r2SCAN on r2SCAN+rVV10 geometries gives an isolated slab with 2 metal-atom layers built from bulk P42/nmc ZrO2 in the (001) orientation (indices for (a, b, c) = (3.6, 3.6, 5.2) Å, 2 H2O(ads) per 26 Å² on each side) (remark: not checked against measurements; it may have no barrier to the lower form; only metastable) a relative energy (references: bulk monoclinic P21/c and free H2O, 0 K) of 59.0 meV per cation.

r2SCAN+rVV10 gives a vacuum-separated Hf0.5Zr0.5O2 (101) slab containing 8 cation layers and constructed from the monoclinic structure (space group P21/c) (Hf/Zr alternating plane by plane, after adsorption of 3 H2O per side per 41 Å² cell) (remark: not checked against measurements) a relative energy (references: bulk monoclinic P21/c and free H2O, 0 K) of 24.9 meV per cation.